Calculated properties

HISS predicts that interstitial-type O defect near the boundary of non-crystalline HfO₂ on non-crystalline SiO₂ (site in a-HfO₂ at 5.3 Å from interface no. 1, bound to 2 O in the +2 state and to 3 Hf in the -2 state) (remark: one site in one model; a metastable level in HSE06; the defect moves or rebonds away from this site; the same calculation in HSE06 missed its lab check) has a thermodynamic transition level ε(-1/-2) relative to the valence band maximum of amorphous HfO₂ of 1.71 eV.